Computed values

CdMnSe2 [Cm] was studied in PBEsol, where its me* equals 0.15 mₑ.
Within r2SCAN+rVV10, Be2Zn5S7 [R3m] (+2% isotropic strain within the (0001) plane) is found to have a me* of 0.25 mₑ.
HfFe2Ge [Fm-3m] was studied in TASK (remark: doubtful), where its me* equals 1.46 mₑ.
Within HSE06, β-CuCNS [R3m] is found to have a me* of 0.51 mₑ.